4H-SiC (space group P6_3mc, No. 186), H-Mg pair (H_i–Mg_Si), 4H polytype, charge 0, spin 1/2, on the quasi-cubic site of Si, about C1 symmetry, nucleus: Mg with 1 H at 1.75 Å and 5 C at 2.00 to 2.60 Å, part of the defect, 2.07 Å from the atom with the most spin | HSE06 (remark: rough, as it's sensitive to the k-mesh; the isotropic part lacks core polarization) | smallest-magnitude principal value of the ²⁵Mg hyperfine tensor: -1.10 MHz | ²⁵Mg principal hyperfine coupling constant of intermediate magnitude: 11.0 MHz | ²⁵Mg principal hyperfine coupling constant of largest magnitude: 11.1 MHz
alpha-Al2O3, H-Mg pair (H_i–Mg_Al), charge +1, spin 1/2, about C1 symmetry, nucleus: Mg with 6 O at 1.89 to 2.22 Å, part of the defect, 3.34 Å from the atom with the most spin | HSE06 (remark: this charge is never the stable one; the isotropic part lacks core polarization) | smallest-magnitude principal value of the ²⁵Mg hyperfine tensor: 0.16 MHz | ²⁵Mg principal hyperfine coupling constant of intermediate magnitude: -0.17 MHz | ²⁵Mg principal hyperfine coupling constant of largest magnitude: 0.17 MHz
MgO (space group Fm-3m), C on O's site, charge +2, spin 1, about C2v symmetry, nucleus: Mg with 5 O at 2.01 to 2.14 Å and 1 C at 2.29 Å, 2.29 Å from the atom with the most spin, mean of 2 alike | HSE06 (remark: this charge is never the stable one; the isotropic part lacks core polarization) | smallest-magnitude principal value of the ²⁵Mg hyperfine tensor: -4.08 MHz | ²⁵Mg principal hyperfine coupling constant of intermediate magnitude: -4.10 MHz | ²⁵Mg principal hyperfine coupling constant of largest magnitude: -7.19 MHz